Task: estimate the r²SCAN result for Bi3AsO7 (P-1).
Answer: number of electrons in occupied 6s states per Bi atom 1.8, centroid of the occupied Bi 6s PDOS (E_VBM = 0) -8.38 eV, number of electrons in occupied 6p states per Bi atom 1.4, centroid of the occupied Bi 6p PDOS (E_VBM = 0) -3.92 eV, number of electrons in occupied 4s states per As atom 0.7 and centroid of the occupied As 4s PDOS (E_VBM = 0) -9.87 eV

Task: estimate the r²SCAN result for YCo2NiB (P4/mmm).
Answer: number of electrons in occupied 4d states per Y atom 2.3, barycentre of the filled part of the Y 4d band referenced to the Fermi energy -2.62 eV, number of electrons in occupied 3d states per Co atom 7.8, barycentre of the filled part of the Co 3d band referenced to the Fermi energy -2.06 eV, number of electrons in occupied 3d states per Ni atom 8.8 and barycentre of the filled part of the Ni 3d band referenced to the Fermi energy -2.22 eV

Task: estimate the r²SCAN result for TiTa3Al2C2 (P3m1).
Answer: number of electrons in occupied 2p states per C atom 3.3 and barycentre of the filled part of the C 2p band referenced to the Fermi energy -4.75 eV

Q: What does r2SCAN+rVV10 give for C22H26N4O2S2 (P-1)?
A: The number of electrons in occupied 2p states per N atom is 3.6, the centroid of the occupied N 2p PDOS (E_VBM = 0) is -6.03 eV, the number of electrons in occupied 3p states per S atom is 4.4 and the centroid of the occupied S 3p PDOS (E_VBM = 0) is -1.14 eV.